HSE gives LiZnN in F-43m a total magnetic moment per atom of 0.00 μB/atom.

r2SCAN+rVV10 predicts that RbY₂SbS₅ in C2/m has a total magnetic moment per atom of 0.00 μB/atom.

r²SCAN predicts that K₅Fe₂P₄ in I222 (remark: the magnetic order is undecided) has a total magnetic moment per atom of 0.00 μB/atom.

r2SCAN+D3 gives IrSI in F-43m a total magnetic moment per atom of 0.00 μB/atom.

GGA-PBEsol gives LaNi₂Ge₂ in I4/mmm a total magnetic moment per atom of 0.00 μB/atom.

r²SCAN predicts that NaAgHgO₂ in I4mm has a total magnetic moment per atom of 0.00 μB/atom.

r2SCAN+rVV10 gives AgTaS₂ in P6₃mc a total magnetic moment per atom of 0.00 μB/atom.

GGA-PBE gives MoPt3 in P63/mmc a total magnetic moment per atom of 0.00 μB/atom.